First-principles data

[EAM (force field)] PdAu2 (Cmmm): total energy with respect to the I4/mmm-ordered phase = -4.895 meV/atom
[WC] Zr6MnAu (Cmmm) (remark: doubtful: it includes the strain energy of another functional's geometry): total energy with respect to the I4/mmm-ordered phase = -48.26 meV/atom
[MACE-MPA-0 (machine-learned potential)] Au4In3Sb (Pmmm) (remark: doubtful: the cells may differ in a second way, such as a distortion that only some of them made, so their differences needn't come from the stated change): total energy with respect to the I4/mmm-ordered phase = 0.071 meV/atom
[DFT-r2SCAN] Sc6CoNi (Pmmm) (remark: doubtful: it includes the strain energy of another functional's geometry): total energy with respect to the I4/mmm-ordered phase = -50.80 meV/atom
[r2SCAN-L] Ta3HfO8 (P2/c) (remark: doubtful: it includes the strain energy of another functional's geometry): total energy with respect to the I4/mmm-ordered phase = -14.66 meV/atom
[PET-OMat-S (machine-learned potential)] CdSn2S3 (Cmmm) (remark: doubtful: it includes the strain energy of another functional's geometry): total energy with respect to the I4/mmm-ordered phase = 17.43 meV/atom
[rSCAN] Pt2Ag (Cmcm) (remark: doubtful: it includes the strain energy of another functional's geometry): total energy with respect to the I4/mmm-ordered phase = 11.51 meV/atom
[DFT-r2SCAN] PbCdSn2Se4 (Cccm) (remark: doubtful: it includes the strain energy of another functional's geometry): total energy with respect to the I4/mmm-ordered phase = 7.936 meV/atom
[DFT-HSE06] La4Bi3Te (Cmmm) (remark: doubtful: it includes the strain energy of another functional's geometry): total energy with respect to the I4/mmm-ordered phase = 1.992 meV/atom
[DFT (LDA)] Ti6MnCo (Pmmm) (remark: doubtful: it includes the strain energy of another functional's geometry): total energy with respect to the I4/mmm-ordered phase = -5.921 meV/atom
[DFT-r2SCAN] VAl2Fe (Cmme) (remark: doubtful: it includes the strain energy of another functional's geometry): total energy with respect to the I4/mmm-ordered phase = 142.6 meV/atom
[HSE12s+SOC] Ta2NbW5 (Fmm2) (remark: doubtful: it includes the strain energy of another functional's geometry): total energy with respect to the I4/mmm-ordered phase = 7.630 meV/atom
[DFT-HSE06] NaAcPb2S4 (Cccm): total energy with respect to the I4/mmm-ordered phase = 24.07 meV/atom
[optPBE-vdW] Mg4Pd3Cu (Cmcm) (remark: doubtful: it includes the strain energy of another functional's geometry): total energy with respect to the I4/mmm-ordered phase = -0.012 meV/atom
[PET-MAD-S 1.6 (machine-learned potential)] MoRu4Al3 (Pmmm): total energy with respect to the I4/mmm-ordered phase = 29.18 meV/atom
[BLYP] FeIr2Al4 (P4/mmm) (remark: doubtful: it includes the strain energy of another functional's geometry): total energy with respect to the I4/mmm-ordered phase = -17.48 meV/atom